First-principles data

Compound & Space group & System & Theory & Remark & Result \\
\hline
Si_ad on Si-terminated LaSi$_{2}$(112) (ThSi$_{2}$ type) & - & ideal cut, lowest-energy termination & RPBE & not checked against measurements; this ideal face wouldn't be stable in equilibrium & E$_{f}$^eff at 300 °C (relative to stoichiometric bulk) 0.04 eV \\
Al$_{2}$Ti & Cmmm & titanium-site vacancy, with the a axis shorter than b & RPBE & the same calculation in r2SCAN missed its lab check on diffusion in compounds; uses lower magnetic states in which it wasn't relaxed & effective defect formation energy in the stoichiometric compound at 300 °C 1.26 eV \\
Al adatom on Al-terminated D513 Cu2Al3(0001) & - & ideal cut & RPBE & not checked against measurements; another, rearranged cut of this plane is lower; this ideal face wouldn't be stable in equilibrium & E$_{f}$^eff at 300 °C (relative to stoichiometric bulk) -0.04 eV \\
the W adatom on Si-terminated W5Si3-type W5Si3(110) & - & top atoms shifted to the lowest form found in the cut's own cell & GGA-PBEsol & not checked against measurements & E$_{f}$^eff at 300 °C (relative to stoichiometric bulk) 2.06 eV \\